Calculations on tetragonal ordered PbS0.8Te0.2 [I-4m2, tetragonal] with mBJ yield a directionally averaged hole effective mass (harmonic mean) of 0.691 m_e.
Calculations on TiSn2S3Se3 [P3m1] (-2.4% biaxial strain in the (0001) plane) with r2SCAN+D3(BJ) yield a V/N of 22.5 A^3/atom.